Ti3Ge2SiN8 (R3m); SevenNet-0 (machine-learned potential); formation enthalpy: -0.9 eV per atom
orthorhombic NbWCoCu (Pmm2); PBEsol; formation enthalpy: 0.1 eV per atom
rhombohedral Y$_{3}$Co$_{7}$Ir$_{2}$ (R-3m); HSE06 (remark: doubtful); formation enthalpy: -0.3 eV per atom
BaPd2In5 (Immm); WC (remark: doubtful: it includes the strain energy of another functional's geometry); formation enthalpy: -0.5 eV per atom
monoclinic CuCrTe$_{2}$ (Cm); MACE-MPA-0 (machine-learned potential) (remark: not the ground state); formation enthalpy: -0.2 eV per atom
tetragonal BaCuPSe$_{4}$ (I-4); r2SCAN; formation enthalpy: -0.8 eV per atom
hexagonal MnPtAl (P6$_{3}$/mmc); LAK; formation enthalpy: -0.9 eV per atom
rhombohedral ordered Cd$_{0.25}$Mg$_{0.75}$Se$_{0.5}$Te$_{0.5}$ (R3m); PBEsol; formation enthalpy: -0.9 eV per atom
tetragonal Ir$_{8}$Li$_{3}$ZnGe$_{4}$ (I4/mmm); rev-vdW-DF2 (remark: doubtful: it includes the strain energy of another functional's geometry); formation enthalpy: -0.2 eV per atom
trigonal CaZn$_{5}$Se$_{2}$Te$_{4}$ (P3m1); PBEsol; formation enthalpy: -0.6 eV per atom
cubic perovskite SnTiO$_{3}$, started as Pm-3m; WC; formation enthalpy: -2.3 eV per atom
tetragonal CoPd$_{2}$Ni$_{9}$ (P4/mmm); MACE-MPA-0 (machine-learned potential); formation enthalpy: 0.0 eV per atom
tetragonal CeYAg$_{4}$In$_{2}$ (P4/mmm); r2SCAN (remark: doubtful: it includes the strain energy of another functional's geometry); formation enthalpy: -0.4 eV per atom
TaPd7 (Fm-3m); r2SCAN; formation enthalpy: -0.3 eV per atom
monoclinic GaSbO$_{4}$ (C2/m); SCAN (remark: doubtful: it includes the strain energy of another functional's geometry); formation enthalpy: -1.7 eV per atom
tetragonal CoNiAgAl$_{3}$ (I4/mmm), I4/mmm order with 80% unlike pairs; TM (remark: doubtful: it includes the strain energy of another functional's geometry); formation enthalpy: -0.4 eV per atom
MgAu5P (P4/mmm); PET-OMat-S (machine-learned potential); formation enthalpy: -0.2 eV per atom
orthorhombic RuRhCo$_{6}$ (Pmm2); MACE-MPA-0 (machine-learned potential); formation enthalpy: 0.1 eV per atom
orthorhombic W$_{3}$C (Pnma); PET-OMat-S (machine-learned potential); formation enthalpy: 0.2 eV per atom
orthorhombic NbWMo$_{4}$ (Cmmm); SevenNet-0 (machine-learned potential); formation enthalpy: -0.1 eV per atom
tetragonal Nb$_{2}$MoCo (P4/mmm); RPA@PBEsol (remark: doubtful: it includes the strain energy of another functional's geometry); formation enthalpy: -0.1 eV per atom
monoclinic Mg$_{2}$SnO$_{3}$ (P2/m); rSCAN (remark: doubtful: it includes the strain energy of another functional's geometry); formation enthalpy: -2.1 eV per atom
H4GeNCl3 (R3); SevenNet-0+D3(BJ) (machine-learned potential); formation enthalpy: -0.8 eV per atom
CaAs (P63/mmc), started as NiAs type; r2SCAN; formation enthalpy: -1.0 eV per atom